First-principles data

According to DFT-HSE06, a neutral Sr_{Ca} center in Ga₄CaSr (#216) (supercell of 48 atoms) (remark: doubtful) has a density of states within about 0.4 eV of the Fermi level of 0.460 states/eV per atom.
According to DFT-r2SCAN, GaPtBa (#198) has a density of states within about 0.4 eV of the Fermi level of 0.584 states/eV per atom.
According to vdW-DF, ZrLaGe (#129) has a density of states within about 0.4 eV of the Fermi level of 1.228 states/eV per atom.
At the DFT-HSE06 level, a Ga_{Zn} center (9-fold site) in Zn₅Rh₂La (#71) (1-in-20 replacement) shows a density of states within about 0.4 eV of the Fermi level of 0.391 states/eV per atom.
At the DFT (LDA) level, AgCuAu2Sn2 (Cmme) shows a density of states within about 0.4 eV of the Fermi level of 0.321 states/eV per atom.
At the r2SCAN+SOC level, a Ru_{Hf} center in WHfSi (#62) (1-in-8 replacement) shows a density of states within about 0.4 eV of the Fermi level of 0.395 states/eV per atom.
At the DFT-PBEsol level, a Re_{Sc} center in rock-salt scandium monoselenide (25% Re doping) shows a density of states within about 0.4 eV of the Fermi level of 0.559 states/eV per atom.
According to mTASK, a Sn_{Se} center (site 4 of 4) in 6R-tantalum(IV) selenide (#160) (6.25% Sn doping) (remark: doubtful: the cells may differ in a second way, such as a distortion that only some of them made, so their differences needn't come from the stated change) has a density of states within about 0.4 eV of the Fermi level of 0.452 states/eV per atom.